Crystal, Space group, Case, Functional, Remark, Result, experiment
Cs3Rb3Bi2, P3m1, -, vdW-DF3-opt1, -, DOS within ~0.2 eV of E_F 0.729 states/eV per atom, -
rhombohedral ordered Mg0.4Zn0.6Se0.6Te0.4, R3m, at 1 GPa, DFT-r2SCAN, -, orientationally averaged effective hole mass (harmonic average) 0.389 mₑ, -
B2 CoFe, Pm-3m, +1.6% uniaxial strain along [001], DFT-PBEsol, -, density 8.658 g/cm3; nearest-neighbor distance averaged over all atoms 2.427 Å; minimum first-shell coordination distance d_min of Co 2.427 Å; longest Co–neighbour distance in the first coordination sphere 2.427 Å; ⟨ε_⊥⟩ -0.620 %, "unstrained CoFe (wairauite, Pm-3m): density 8.23 g/cm³ (calculated from X-ray cell)"
rhombohedral Cs4CdAs2, R-3m, -, HISS, -, cell volume per atom 48.5 Å^3/atom, -
tetragonal Cs2SeCl2Br4, I4/mmm, -, DFT-PBEsol, doubtful, orientationally averaged effective hole mass (harmonic average) 0.964 mₑ, -
rhombohedral HgAl4As4Se, R3m, on the lattice of HgGa4As4Se, mBEEF, -, orientationally averaged effective hole mass (harmonic average) 0.366 mₑ, -
hexagonal ZnMoN2, P63/mmc, -, DFT-r2SCAN, -, cell parameter a 2.905 Å; cell parameter along the c axis 10.69 Å; density 8.046 g/cm3; nearest-neighbor distance averaged over all atoms 2.130 Å, -
Hf5Mo2, I4/mmm, -, DFT-r2SCAN, -, cell volume per atom 20.3 Å^3/atom, -
CoNiAl, P3m1, -, DFT-r2SCAN, -, net magnetization 0.77 Bohr magnetons per atom, -
YFeIrSi2, I-4m2, "+2% biaxial strain in the (001) plane, other dimensions held", r²SCAN+rVV10, -, "DOS within ~0.2 eV of E_F 0.396 states/eV per atom; ΔE vs. the undeformed cell 15.77 meV/atom; average in-plane normal stress (+ tensile, − compressive) 7.827 GPa", -
trigonal TiAg4Cu5, P3m1, -, PET-OMat-S (machine-learned potential), without LO-TO splitting, top zone-centre optical mode 241 cm⁻¹, -
Nb2Mo5, R-3m, -, DFT-PBEsol, -, cell volume per atom 15.9 Å^3/atom, -
Ag4Co3IrTe8, R-3m, -, r²SCAN+rVV10, -, cell volume per atom 25.2 Å^3/atom, -
monoclinic C2H6Cd, P21/c, -, rVV10, -, effective mass of electrons 0.87 mₑ, -
orthorhombic ordered Sn0.4Ge0.6Se, Immm, -1.5% biaxial strain in the (001) plane, vdW-DF2, -, "ΔE vs. the undeformed cell 3.748 meV/atom; average in-plane normal stress (+ tensile, − compressive) -1.408 GPa", -
orthorhombic MgHg2Hf3Ti3Ag3, Cmm2, +0.5% uniaxial strain along [010], r²SCAN+SOC, -, calculated E_g 0.00 eV, -
monoclinic C2H9N4O4P, Cc, at 3 GPa, HSE06+D3, -, calculated minimum direct band gap 6.494 eV, -
MnCu2Ga, Fm-3m, started as Fm-3m, MACE-MPA-0 (machine-learned potential), -, cell volume per atom 13.4 Å^3/atom, -
rhombohedral ordered In0.75Ga0.25P, R-3m, at 3 GPa, DFT-r2SCAN, doubtful, DOS within ~0.2 eV of E_F 0.445 states/eV per atom, -
cyclohexasulfur (sulfur), -, +1.5% biaxial strain in the (0001) plane, r²SCAN+D3(BJ), -, effective mass of electrons 0.98 mₑ, -
monoclinic Ba3Ag2P4, C2/m, -, DFT-HSE06, -, cell volume per atom 25.2 Å^3/atom, -
tetragonal cesium tin bromide, P4/mbm, +3% biaxial strain in the (001) plane, DFT-r2SCAN, -, cell volume per atom 41.1 Å^3/atom, -
monoclinic TaWMoS6, Cm, -, mBEEF, -, DOS within ~0.2 eV of E_F 0.299 states/eV per atom, -
rhombohedral Cs3K2AuBi2, R-3m, +1.8% shear strain between [0001] and [11-20], PET-OMat-S (machine-learned potential), -, ΔE vs. the undeformed cell 0.139 meV/atom; shear component of the stress tensor 0.058 GPa, -
rhombohedral potassium hydroxide, R3m, -, DFT-PBEsol, -, density 2.128 g/cm3; nearest-neighbor distance averaged over all atoms 1.493 Å; cell parameter a 4.242 Å; average K-site bond length (6 nearest neighbors) 2.625 Å, KOH (P21/m): density 2.1 g/cm³ (specific gravity)
CoMn, P4/mmm, on the lattice of IrMn, DFT-HSE06, -, calculated E_g 0.00 eV, -
Rb3K2CuAsP, R-3m, R-3m order with 0% unlike pairs, DFT-PBEsol, -, enthalpy of formation -0.27 eV per atom, -
tetragonal CrCoNi6, I4/mmm, -, DFT-r2SCAN, doubtful: it includes the strain energy of another functional's geometry, enthalpy of formation 0.04 eV per atom, -
Mn2Co4AlSi, R-3m, -, PET-OMat-S (machine-learned potential), -, lowest zone-center optical phonon frequency (negative if imaginary) 153.8 cm⁻¹, -
monoclinic Zn3SnPb2As3Sb3, Cm, -, PET-MAD-S 1.6 (machine-learned potential), -, G_H 23.56 GPa; Young's modulus (Voigt–Reuss–Hill average) 60.34 GPa; Poisson's ratio (Voigt–Reuss–Hill average) 0.281; polycrystalline longitudinal sound velocity 3.503 km s⁻¹; v_t (polycrystal) 1.935 km s⁻¹; Θ_D (elastic) 208.9 K, -
2H-WTe2, P63/mmc, "+1.5% uniaxial strain along [11-20], other dimensions held", r²SCAN+rVV10, -, nearest-neighbor distance averaged over all atoms 2.725 Å; minimum first-shell coordination distance d_min of Te 2.725 Å; longest Te–neighbour distance in the first coordination sphere 2.735 Å, -
tetragonal MnNi6Al, P4/mmm, -, r²SCAN+SOC, -, DOS within ~0.2 eV of E_F 0.568 states/eV per atom; largest local magnetic moment (spin contribution) 3.622 μ_B; maximum magnitude of the site-projected orbital moment 0.030 μ_B, -